AlSb (aluminium antimonide), uniaxial strain ∥ [110]: -1.5%
functional: PBE+D3
strain energy E_s: 1.697 meV/atom
applied uniaxial stress (σ > 0 for tension): -1.208 GPa

InN (indium(III) nitride), (0001) biaxial strain, ε_∥ = +3%, ε_⊥ = 0
functional: DFT-PBE
strain energy E_s: 23.67 meV/atom
average in-plane stress (tensile positive): 7.763 GPa

zinc-blende GaAs (F-43m), +2.4% uniaxial strain along [110]
functional: DFT (LDA)
strain energy E_s: 4.541 meV/atom
applied uniaxial stress (σ > 0 for tension): 2.685 GPa

SnGeSi4 (I-4m2), +4.5% biaxial strain in the (001) plane
functional: PET-OMAD-S (machine-learned potential)
strain energy E_s: 28.53 meV/atom
average in-plane stress (tensile positive): 4.344 GPa

Li2CN2 (lithium carbodiimide) (I4/mmm), [100]–[001] shear strain: +5.4%
functional: WC
strain energy E_s: 0.675 meV/atom
shearing stress (τ): 0.340 GPa

wurtzite carborundum, (10-10) biaxial strain, ε_∥ = +1%, ε_⊥ = 0
functional: PET-OMat-S+D3(BJ) (machine-learned potential)
strain energy E_s: 3.628 meV/atom
average in-plane stress (tensile positive): 5.522 GPa

hexagonal diamond elemental silicon, (0001) biaxial strain, ε_∥ = +3%, ε_⊥ = 0
functional: spline MEAM (force field)
strain energy E_s: 27.96 meV/atom
average in-plane stress (tensile positive): 7.183 GPa

Cu2Al3 (P-3m1), biaxially strained by -2% in the (0001) plane
functional: EAM (force field)
strain energy E_s: 13.49 meV/atom
average in-plane stress (tensile positive): -7.759 GPa

Ir (iridium), biaxially strained by +3% in the (001) plane
functional: PET-OMat-S (machine-learned potential)
strain energy E_s: 45.46 meV/atom
average in-plane stress (tensile positive): 15.89 GPa

famatinite Cu3SbS4, [110]–[001] shear strain: +2.25%
functional: PET-MAD-S 1.6 (machine-learned potential)
strain energy E_s: 1.360 meV/atom
shearing stress (τ): 0.968 GPa

antifluorite lithia, (001) biaxial strain, ε_∥ = -3%, ε_⊥ = 0
functional: PBE+D3
strain energy E_s: 10.74 meV/atom
average in-plane stress (tensile positive): -7.660 GPa

Be2C (diberyllium carbide) (Fm-3m), uniaxial strain ∥ [111]: +1.6%
functional: optB86b-vdW
strain energy E_s: 2.312 meV/atom
applied uniaxial stress (σ > 0 for tension): 6.712 GPa

wurtzite ZnO (P63mc), -2% uniaxial strain along [0001]
functional: PBEsol+D3
strain energy E_s: 2.356 meV/atom
applied uniaxial stress (σ > 0 for tension): -2.830 GPa

ordered Sc0.5In0.5N (P4/mmm), biaxially strained by -3% in the (001) plane
functional: PET-OMat-S (machine-learned potential)
strain energy E_s: 25.40 meV/atom
average in-plane stress (tensile positive): -11.99 GPa

CdTe (cadmium(II) telluride), uniaxial strain ∥ [110]: +1.6%
functional: MACE-MPA-0 (machine-learned potential)
strain energy E_s: 0.945 meV/atom
applied uniaxial stress (σ > 0 for tension): 0.512 GPa

rock-salt PbSe (Fm-3m), -1.5% biaxial strain in the (111) plane, other dimensions held
functional: DFT-PBEsol
strain energy E_s: 4.963 meV/atom
average in-plane stress (tensile positive): -1.780 GPa